Calculated properties

| formula | case | functional | remark | result |
|---|---|---|---|---|
| a-Ta3N5 | reaction Ta-N + H2O → Ta-OH + H-N of one molecule with one Ta-N bond, for one 2.06 Å Ta–N bond chosen for its low-energy transition state, attacked Ta coordinated by 6 N, leaving N by 3 Ta, Ta–N–Ta angles 103° and 119° to that bond | transition-state theory on r2SCAN+rVV10 | not checked against measurements; a learned potential made the glass; other bonds change too; may be several orders of magnitude too high; the search is unsure in glasses with a metal; the attacked bond doesn't fully break; no tunnelling or back reaction | log₁₀ of the pseudo-first-order rate constant per bond in s⁻¹, in equilibrium with gas at 1 bar and 25 °C 8.8 |
| gas-phase unimolecular decomposition of the C2H5F cation to the CH2F cation and neutral CH3 | parent molecule: fluoroethane | ωB97M-V//ωB97X-D3(BJ) | not checked against measurements | dissociation energy at 0 K 1.56 eV |
| disordered RuO2 layer on Ru(0001), with 3.8 OH per nm² (a model of ruthenium's native oxide) | reaction H2 → H* + H*, simulation cell cross-section 1.57 nm² | optB88-vdW//r2SCAN+rVV10 | not checked against measurements; its electronic state is in doubt; one patch of a glass that a learned potential made | ΔE_rxn (separated reactants → adsorbed products) -0.48 eV |
| gas-phase dissociative electron attachment e⁻ + In(C5Me5) → In⁻ + C5Me5 | - | PBE0-D3(BJ)//ωB97X-D3(BJ) | not checked against measurements; an atom's spin-orbit lowering may be too small | 0 K thermochemical threshold energy 2.38 eV |
| CH4 on an aminated monoclinic HfO2(001) slab with 3.8 bridging NH2 and 3.8 bridging OH per nm² | intact molecule, surface coverage 0.95 nm^-2 | ωB97M-V//r2SCAN+rVV10 | not checked against measurements; the surface is metastable, as it has a lower form | energy of adsorption, negative when adsorption is favorable -0.24 eV |
| gaseous FeCl(CO) | name: carbonylchloroiron | ωB97M-V//ωB97X-D3(BJ) | spin-contaminated | anion energy change on optimisation from the neutral molecule's geometry -0.19 eV |
| amorphous Ga2O3 | O atom (of a hydroxyl; neighbours Ga at 2.00 Å (which has 6 O), Ga at 2.00 Å (5 O), Ga at 2.32 Å (5 O); H at 1.006 Å; 1.01 Å from the defect) at interstitial H (charge +1; as a hydroxyl; nearest metals Ga at 2.4 Å, Ga at 2.5 Å, Ga at 2.6 Å, Ga at 2.6 Å and Ga at 2.7 Å), broadened by 1 eV, energy scale aligned to the experimental peak of ZnO | LAK with a full core hole on r2SCAN geometries | not checked against measurements; a learned potential made the glass | oxygen K-edge photoabsorption cross section at peak 1 of 2 0.82 Mb; X-ray absorption cross-section σ at the 2nd of 2 O K-edge peaks 1.27 Mb |
| reactant complex (RC) for the ligand-exchange reaction PtF6 + BH3 → PtHF5 + BH2F in the gas phase | triplet electronic state | r2SCAN-D4//ωB97X-D3(BJ) | not checked against measurements; strong spin-orbit coupling is left out | relative enthalpy at 298 K (vs. separated reactants) -174.0 kJ/mol |